Simulation summary

LDA gives La3LuO6 in P3m1 a theoretical E_g (direct) of 3.881 eV.